Simulation summary

crystal  case  functional  remark  ⁶⁷Zn quadrupole coupling constant (C_Q) [MHz]  electric field gradient asymmetry parameter
amorphous InGaZnO4 of low density (5.24 g/cm³)  Zn atom (neighbours O at 1.87, 1.96 and 2.06 Å; H at 1.65 Å; nearest metal Ga at 2.76 Å; 1.65 Å from the defect) at an O vacancy holding one H (charge +1; as H on metal; the missing O was bonded to 2 In and 2 Zn; nearest metals Zn at 1.7 Å, In at 2.3 Å, Zn at 2.4 Å, In at 2.8 Å and Zn at 4.3 Å)  LAK on r2SCAN geometries  such values missed their lab check; a learned potential made the glass; includes a lasting rearrangement of the glass  18.9  0.81